Computed values

With r²SCAN, we obtain for tetragonal NaMgAu5 in I-4m2 an average volume per atom of 18.9 Å³ per atom.
Calculations on the (001) facet of monoclinic PbS3 in P2_1/m with r2SCAN+rVV10 yield a specific surface energy of 0.18 J/m².
With r2SCAN+rVV10, we obtain for LiUO2(BO3) in P21/c a formation enthalpy of -2.93 eV per atom.
With r2SCANh, we obtain for tetragonal Ag8Cd16Al7SbS32 in I-42m a formation enthalpy of -0.83 eV per atom.
With r2SCAN+rVV10, we obtain for N4S4O2 in P21/c a formation enthalpy of 0.08 eV per atom.
With HSE06+D3, we obtain for triclinic Sb8Se3S9 in P-1 a formation enthalpy of -0.29 eV per atom.
Calculations on monoclinic CuC6N4H6 in P2_1/c with r2SCAN+rVV10 yield an elongation of the equilibrium morphology of 1.36, a flatness of the equilibrium crystal habit of 1.67, a weighted surface energy γ̄ (Wulff shape) of 0.24 J/m² and a ΔEf (5 nm particle) of 0.061 eV per atom.
Calculations on hexagonal Mn2Sn3O8 in P6_3mc (element: Li) with r2SCAN+U yield a mean binding energy of lithium atoms in the host's interstices of 1.57 eV, an average lithium insertion voltage of 1.57 V, a volume increase of the Li-filled structure relative to the unfilled host of 3.3 % and an energy above competing phases after full Li insertion of 66 meV atom⁻¹.